Q: What does r²SCAN give for an O atom (bonded to 2 In and 1 Ga; 3.51 Å from the defect) at an O vacancy (charge +2; the missing O was bonded to 1 In, 1 Ga and 1 Zn; nearest metals Zn at 1.7 Å, Ga at 1.9 Å, In at 2.3 Å, Ga at 3.5 Å and Ga at 3.8 Å) in amorphous phase of In-Ga-Zn-O with 2:3:1 cation stoichiometry (remark: such values missed their lab check; a learned potential made the glass)?
A: The ¹⁷O NMR quadrupolar coupling parameter C_Q is 4.86 MHz and the quadrupolar asymmetry parameter ηQ is 0.70.

Task: estimate the r2SCAN+rVV10 result for the etch step (*Si)2(*SiBr)SiBr + F(g) → (*Si)2SiBrF + *SiBr• (F• breaking the Si-Si dimer bond) on Si(100) 2×1 with both atoms of every dimer bearing one Br (1.18 nm^2 surface supercell) (remark: other bonds change too).
Answer: ΔE_ZPE for the reaction, from isolated reactants to product 0.06 eV

Q: What does RPBE//rev-vdW-DF2 give for the dissociation of adsorbed SiH3Cl into adsorbed SiH2Cl and H on the Cl-covered, Si-terminated TaSi2(10-12) surface (9.2 Cl nm⁻²) (cell cross-section 1.53 nm^2) (remark: the layer has a lower arrangement that the search missed; the barrier may be too high, as the path starts above the reactants' lowest state; the surface itself rearranges; counts from the reactant's rearranged layer; the top may be too high, as its layer is in a higher form than the reactant's; may include a further rebuilding of the surface; the layer is metastable; it binds differently on the clean surface)?
A: The ETS(covered) − ETS(clean), both relative to the gas phase is 2.80 eV.

Q: What does DD-RSH-CAM give for interstitial Pd in zinc-blende ZnSe (F-43m) (remark: a lower state may be missing; a further charge may be stable; this method missed its lab check)?
A: The most positive stable charge state is 1 e and the minimum stable charge state is 0.00 e.

Task: estimate the r²SCAN result for the F interstitial (F_i) in hexagonal Re (rhenium) (#194) (most favorable position, F 4-fold coordinated by Re).
Answer: nearest F–Re separation 2.01 Å and distance from F to the nearest ideal Re lattice site 1.50 Å

Q: What does r2SCAN+rVV10 give for the band of the scissor of CH2 bonded to two Ir (one mode per cell) at the reacting site after the step Me* → CH2* + H* (earlier: Me is adsorbed alone) on adsorbate-free Ir(111) (supercell cross-section 1.0 nm²) (remark: such values missed their lab check in r2SCAN+rVV10; other bonds also changed, which the equation doesn't show; the product may have lower forms)?
A: The harmonic normal-mode frequency is 1387 1/cm and the harmonic wavenumber after deuteration (H → D) is 1026 1/cm.

Task: estimate the r²SCAN result for a Zn atom (with a share of the trapped electrons; neighbours O at 1.93 and 2.05 Å; nearest metal Zn at 2.58 Å; 1.93 Å from the defect) at an O vacancy holding one H (charge -1; as H on metal; the missing O was bonded to 2 In and 2 Zn; nearest metals Zn at 1.9 Å, In at 1.9 Å, Zn at 2.1 Å, In at 2.4 Å and Zn at 2.7 Å) in amorphous indium zinc oxide with an atomic In:Zn ratio of 1:3 (remark: a learned potential made the glass; it may ionize in a larger cell; metals trap two of the electrons, and in HSE06 such forms are almost never as stable as charge +1).
Answer: change in atomic-sphere s occupancy Δns (same atom, with the defect minus without) 0.10

Q: What does transition-state theory with Eckart tunneling on r2SCAN-D4//ωB97X-D3(BJ) give for the gas-phase silylation Ti(CH3)2Cp2 + SiH4 → Ti(SiH3)(CH3)Cp2 + CH4 (remark: not checked against measurements)?
A: The decadic logarithm of the reaction rate constant in cm³ per molecule per second at 100 °C in the high-pressure limit is -29.4, the decadic logarithm of the reaction rate constant in cm³ per molecule per second at 200 °C in the high-pressure limit is -26.3, the decadic logarithm of the reaction rate constant in cm³ per molecule per second at 300 °C in the high-pressure limit is -24.3 and the decadic logarithm of the reaction rate constant in cm³ per molecule per second at 400 °C in the high-pressure limit is -22.8.